Calculated properties

Task: estimate the PBEsol result for Ge2N8Si3Sn [Pm, monoclinic] (at 5 GPa).
Answer: CBM effective mass 0.38 m0

Q: What does PBEsol give for Ba2O6PbZr [P4/mmm, tetragonal] (+2.4% biaxial strain in the (001) plane, other dimensions held)?
A: The CBM effective mass is 0.18 m0.

Q: What does PBEsol give for Cd3S2Se2Zn [P3m1, trigonal]?
A: The CBM effective mass is 0.09 m0.

Task: estimate the PBEsol result for ZrHfSiO6 [P2].
Answer: CBM effective mass 0.61 m0

Task: estimate the AM05 result for Ga2AlAs3 [Imm2] (+4.5% biaxial strain in the (001) plane) (remark: doubtful: the gap is so narrow that the bands may be inverted).
Answer: CBM effective mass 0.03 m0

Task: estimate the PBEsol result for Cd2S3SeZn2 [P3m1, trigonal].
Answer: CBM effective mass 0.12 m0

Task: estimate the GLLB-SC result for a sheet of SnPbSSe.
Answer: CBM effective mass 0.19 m0

Q: What does PBEsol give for AsILuRb [R3m, rhombohedral]?
A: The CBM effective mass is 0.70 m0.